Computed values

crystal  case  method  remark  harmonic vibrational wavenumber ν̃ [cm^-1]
Q³ α-cristobalite SiO2(101) surface (4.9 SiOH nm⁻²)  band of the S-H stretch of SH bonded to Mo (one mode per cell) at the reacting site after the step O-MoCl4* + H2S → O-MoCl3(SH)* + HCl (earlier: MoCl5 binds at O-H and loses Cl as HCl), lateral cell size 1.6 nm²  rev-vdW-DF2  such values missed their lab check in r2SCAN+rVV10; the product may have lower forms  2511